Computed values

We ran r2SCAN+rVV10 on Sb2Se in P-3m1 and found that its average phonon wavenumber is 103 1/cm, its first-moment Debye temperature is 197 K, its widest gap in the phonon density of states is 0 1/cm, its zero-point energy is 19.1 meV atom⁻¹ and its cv at 298 K is 0.226 J/(g K).

When Sr₂AgAuO₄ in C2/m, #12 is calculated with DFT-r2SCAN, the r.m.s. amplitude of vibration of gold parallel to the a axis at 298 K is 0.074 angstrom, the rms displacement of Au along the b axis at 298 K is 0.072 angstrom, the rms vibrational amplitude of gold in the c direction at 298 K is 0.083 angstrom, the r.m.s. amplitude of vibration of oxygen parallel to the a axis at 298 K is 0.093 angstrom, the rms displacement of O along the b axis at 298 K is 0.091 angstrom and the rms vibrational amplitude of oxygen in the c direction at 298 K is 0.108 angstrom.

When Ta₂Rh₂GaSb in I-42d, #122 is calculated with r2SCAN with spin–orbit coupling (remark: The undoped crystal's own electrons and holes change the coefficient by 10 μV/K or more up to 10¹⁹ per cm³ at 900 K, and the second set's often at heavier doping and lower temperature too. Those values, of which some even have their sign reversed, hang on the gap, and on giving electrons and holes the same relaxation time. HSE06 gives these bands a gap of 1.27 eV), the undoped electrical conductivity over relaxation time at 600 K is 0.0012 ×10¹⁸ per Ω m s and the undoped electrical conductivity over relaxation time at 900 K is 0.047 ×10¹⁸ per Ω m s.

When Ni3(AsO4)2 in Cmce is calculated with r2SCAN+U, the average on-site force constant of Ni is 206 N/m, the average on-site force constant of As is 724 N/m and the average on-site force constant of O is 264 N/m.